Simulation summary

the trigonal MgCd2Zn3S6 (10-10) surface (P31m, #157) (17.6 Å film) was studied in AM05, where its ionization potential equals 6.1 eV.
orthorhombic Ca6RhPt (Amm2, #38) was studied in r2SCAN+SOC, where its density of states within about 0.4 eV of the Fermi level equals 0.563 states/eV per atom.
A neutral W vacancy (12-fold site) in tetragonal NbW3 (P4_2/mmc, #131) (32-atom cell) was studied in DFT-PBEsol, where its density of states within about 0.4 eV of the Fermi level equals 0.690 states/eV per atom.
Al-site Mo in monoclinic WAlO4 (C2/m, #12) (1 in 8) was studied in r2SCANh, where its net spin moment of the cell equals 3 μB and its largest spin moment on one atom equals 1.786 μB.